SiI3CH3* → SiI2CH3* + I* on Si/Ti-terminated Ti5Si3(0001) by rev-vdW-DF2 (remark: this method missed its lab check; the program warned about an electronic state; it probably has a faster way to split; DFT didn't follow the whole path) -> Ea from the adsorbed reactant 0.19 eV, transition-state energy relative to the gas-phase reactant -1.62 eV
amorphous gallium-zinc oxide (1:2 Ga:Zn), O atom (bonded to 1 Ga and 3 Zn; 2.73 Å from the defect) at interstitial H (charge -1; as H on metal; nearest metals Zn at 1.6 Å, Zn at 1.7 Å, Zn at 2.3 Å, Zn at 2.5 Å and Ga at 2.9 Å) by r2SCAN (remark: not checked against measurements; a learned potential made the glass; usually not the lowest form at this charge; without the cell's charged background, about 0.2 eV higher per unit of positive charge; with the core hole its sign may differ) -> O 1s binding energy shift in the initial-state approximation, relative to the O mean in the pristine film 0.31 eV, O 1s binding energy shift without final-state effects, relative to the same atom in the absence of the defect -0.08 eV
twofold-coordinated O with a dangling bond (bonded to two Hf) near the a-HfO2/monolayer-WS2 interface, distance from interface 2 into the amorphous HfO2: 1.5 Å by HISS (remark: one site in one model; shallow levels aren't counted) -> q_stable at EF = EV(monolayer WS2) 1 e, stable defect charge at EC − EF = 0 in 1L WS2 -1 e
YAl3N4 (yttrium aluminum nitride) in Cm, Ce on the Y site, ordered phase of the alloy by DD-RSH-CAM (remark: not checked against measurements) -> maximum stable charge state, q_max 1 e, minimum stable charge state 0.00 e
Ir(MeCp)(cod) adsorbed on Ir(111) precovered with 5.0 O per nm², 1.61 nm² cell, cod: 1,5-cyclooctadiene by rev-vdW-DF2 -> d_min(C–Ir), adsorbate C to surface Ir 2.16 Å, longest Ir-C bond length in the adsorbate 2.35 Å, longest C–C bond in the adsorbed species 1.54 Å, intra-adsorbate C–H bond length 1.18 Å
baddeleyite-type hafnium oxide, C–Ca complex (C_O–Ca_Hf), charge -1, spin 1/2, on the O site with 3 Hf at a mean 2.08 Å, about C1 symmetry, nucleus: Hf with 6 O at 2.03 to 2.28 Å and 1 C at 2.22 Å, 2.22 Å from the atom with the most spin by r2SCAN on HSE06 geometries -> integrated spin magnetization in the atom's Voronoi volume 0.012 electrons
GeS2 (amorphous), reaction Ge-S + HCl → Ge-Cl + H-S of one molecule with one Ge-S bond, breaking one 2.34 Å bond, chosen for its low saddle-point energy, between an attacked Ge with 2 S ligands and a leaving S linking 2 Ge at an angle of 83° by r2SCAN on r2SCAN+rVV10 geometries (remark: not checked against measurements; a learned potential made the glass) -> pre-reaction complex (PRC) formation energy from the free gas molecule and the empty glass host 0.19 eV
titanium carbide in Fm-3m, vanadium on the Ti site by optB86b-vdW on r2SCAN geometries (remark: not checked against measurements) -> defect formation energy of dissolved V, chemical potentials fixed by bulk V and bulk Ti 0.72 eV
Sb-doped InGaZnO4 (R3m, 11.1% of Zn sites substituted, 1.4×10²¹ cm⁻³), gallium and zinc occupying different crystal layers, neutral dopant superlattice, r2SCAN cell parameters of the undoped host, site symmetry m (Cs), SOC excluded by HSE06 on r2SCAN geometries (remark: not checked against measurements; another form is close in energy, and other methods may prefer it) -> Fermi energy measured from the bottom of the conduction band 0.963 eV
an O vacancy with added S near the interface of Al2O3 on As-terminated In0.5Ga0.5As(001), 1.0 Å into the amorphous Al2O3 from interface 1, the upper As-terminated (001) face of In0.5Ga0.5As against Al2O3 by HISS (remark: one site in one model; includes a wider rearrangement of the stack; not checked against measurements) -> E_bind of S (isolated-atom reference, positive = stable against loss of the atom), same charge 0 with and without the atom 4.12 eV, energy released on binding a free S atom when EF lies at the top of the In0.5Ga0.5As valence band 4.12 eV, BE w.r.t. free S atom (positive = bound, midgap EF in In0.5Ga0.5As) 4.12 eV, Eb vs. free S atom (EF = Ec of In0.5Ga0.5As, > 0 if bound) 4.12 eV
α-cristobalite SiO2(101) with 4.9 single silanols per nm², band of the bend of OH bonded to Si (the lower in wavenumber of 2 such; one mode per cell) at the reacting site after the step O-SiH2I* + H2O → O-SiH2(OH)* + HI (earlier: SiH2I2 binds at O-H and loses I as HI), 1.6 nm² cell by r2SCAN+rVV10 (remark: not checked against measurements; the product may have lower forms) -> integrated IR absorption intensity per cell, polarised along the surface normal 26 km/mol
ferroelectric Pca2_1 Hf0.5Zr0.5O2(001) film sandwiched between Ti-terminated TiN(111) electrodes under short-circuit conditions, 8 cation planes thick, ordered alloy, rock-salt TiN strained to fit the film, abrupt single-domain model, polarization counted from cubic fluorite, with Ta in place of all the outermost cations and 1/2 O added for each outermost cation at its top interface, polarized toward the top interface, planes counted from the interface that the polarization points away from by r2SCAN+rVV10 (remark: not checked against measurements) -> average atoms-in-molecules (AIM) charge per cation in cation layer 1 2.21 e, average atoms-in-molecules (AIM) charge per cation in cation layer 2 2.67 e, average atoms-in-molecules (AIM) charge per cation in cation layer 3 2.67 e, average atoms-in-molecules (AIM) charge per cation in cation layer 4 2.67 e, average atoms-in-molecules (AIM) charge per cation in cation layer 5 2.67 e, average atoms-in-molecules (AIM) charge per cation in cation layer 6 2.67 e
a-SiOCN (11 at.% H, Si40O40N18C10H14 supercell), reaction Si-O + HBr → Si-Br + H-O of one molecule with one Si-O bond, single typical site: bond length 1.62 Å, Si under attack with 3 O and 1 N neighbors, departing O with 2 Si neighbors and a bond angle of 120° by r2SCAN on r2SCAN+rVV10 geometries (remark: the same calculation in r2SCAN+rVV10 missed its lab check on reaction energies; the glass is a bond-switching model; the attacked bond doesn't fully break) -> net reaction energy E_rxn (reference: molecule in vacuum and empty glass matrix, negative values favorable) 1.94 eV
B1 magnesium oxide, C on the O site, total spin moment of 1 μB in the +5 charge state and 0 μB in the +4 charge state by r2SCAN (remark: it has rearranged away from the named sites; one charge is never the lowest (negative U); an unsure charge correction; one charge would lose its carrier to a band; this method missed its lab check) -> (+4/+5) charge transition level above the VBM -0.83 eV, (+4/+5) charge transition level below the CBM 6.52 eV
hydrolysis of SiH(OH)2–GeH3 (a cluster mimicking SiGe) at the Si–Ge bond promoted by H3PO4(aq), with 3 extra explicit water molecules and 1 M etchant, via an associative route other than the lowest route identified by LC-ωPBE-D3(BJ)/SMD//B3LYP-D4 (remark: this method missed its lab check; ωB97M-V's barriers for Ge and SiGe are far above those from measured etch rates) -> overall free-energy barrier ΔG‡ (25 °C, largest climb from the reactants or any earlier minimum) 101.7 kJ mol⁻¹
(0001)-oriented wurtzite-phase ZnO, surface-hydroxylated to 5.6 bridging OH groups/nm², O atom (in HOZn; bonded to H and Zn, and to Zn of the surface) of the adsorbed product of the step O-ZnMe* + H2O → O-Zn(OH)* + CH4 (earlier: ZnMe2 binds at O-H and loses Me as CH4), adsorption density 0.92 nm⁻² by r2SCAN ΔSCF on r2SCAN+rVV10 geometries (remark: its lab check passed, but had no case like this; the slab has an unscreened polarization field; the product may have lower forms) -> final-state (screening) contribution to the O 1s binding energy shift from the substrate line 1.09 eV
formation of Si(OH)3(OOH) and Ge(OH)4 from H2O2 and Si(OH)3(OGe(OH)3) in an aqueous medium, un-ionized molecules at 1 M in pure water, without explicit solvation by ωB97M-V/C-PCM//B3LYP-D4 (remark: checked against only a few measurements) -> reaction free energy at 25 °C 22.8 kJ mol⁻¹
amorphous indium-gallium oxide (2:1 In:Ga), In atom (bonded to 5 O at 2.06 to 2.17 Å), melt-quench model no. 6, without defects by r2SCAN with semicore states (remark: such values missed their lab check, which had only other elements; a learned potential made the glass) -> ¹¹⁵In NMR quadrupolar coupling parameter C_Q -287 MHz
2H-aluminum nitride, Al interstitial, charge +3, Cs symmetry, local vibrational mode: the highest of 2, mostly of atoms other than the defect's Al by r2SCAN (remark: may lie within the host's longitudinal optical band) -> fraction of the mode's kinetic energy on an Al atom 2.40 Å from the defect Al (smaller fraction of 2 such atoms) 0.03
Mg+W co-substituted GaN in the zinc blende structure (cation site fractions: Mg 12.5%, W 4.17%), no applied stress, one SQS realization with cell contents Ga40Mg6W2N48 by r2SCAN+rVV10 -> average effective coordination number of Ga 3.9, average length of bonds to Ga 1.945 Å, average effective coordination number of Mg 3.9, average length of bonds to Mg 2.035 Å, average effective coordination number of W 4.0, average length of bonds to W 1.872 Å
gas-phase protolysis Ni(CH2CHCH2)Cp + HN(CH3)2 → Ni(N(CH3)2)Cp + CH3CHCH2 by PW6B95-D3(BJ)//ωB97X-D3(BJ) (remark: the same calculation in ωB97M-V missed its lab check on activation energies) -> activation enthalpy ΔH‡ at 298 K for the singlet pathway from isolated reactants 75.4 kJ mol⁻¹
SiO2 on the polar planes of SiC (4H polytype), O vacancy (charge +2; 2.7 Å into the amorphous SiO2 from the interface at the Si face (0001) of 4H-SiC; nearest its centre are Si at 1.3 Å, Si at 1.4 Å and O at 2.3 Å) in a stack by PBEsol on HSE06 geometries (remark: atoms' shifts narrowly missed their lab check; one small model of the interface) -> defect-induced O 1s BE shift in the initial-state approximation (one atom, 2.7 Å from the defect center) 0.31 eV, defect-induced O 1s BE shift in the initial-state approximation (one atom, 3.2 Å from the defect center) 0.84 eV, defect-induced Si 2p BE shift in the initial-state approximation (one atom, 3.4 Å from the defect center) 0.31 eV, defect-induced O 1s XPS binding energy shift in the initial-state approximation for the one atom of the lower-valued of 2 types located 3.5 Å from the center of the defect 0.41 eV, initial-state O 1s core-level shift (CLS) in binding energy due to the defect for a single atom at 3.5 Å from its centre (higher in value of 2 inequivalent sites there) 0.61 eV, defect-induced Si 2p BE shift in the initial-state approximation (one atom, 3.7 Å from the defect center) 1.42 eV
non-polar orthorhombic HfO2 (space group Pbcn) co-doped with 12.5 cat.% Al and 6.25 cat.% Mo, no applied stress, one SQS realization with cell contents Hf26Al4Mo2O64 by PBEsol (remark: not checked against measurements) -> energy relative to the polar orthorhombic Pca2_1 phase -16.4 meV per formula unit
gaseous RuMeCl2, name: dichloro(methyl)ruthenium by binary-encounter-Bethe (BEB) theory on G0W0 levels//ωB97X-D3(BJ) (remark: not checked against measurements) -> total ionization cross section at an incident electron energy of 70 eV 15.9 Å², total ionization cross section at an incident electron energy of 100 eV 15.4 Å², total ionization cross section at an incident electron energy of 200 eV 12.1 Å², total ionization cross section at an incident electron energy of 500 eV 7.07 Å², total ionization cross section at an incident electron energy of 1000 eV 4.28 Å²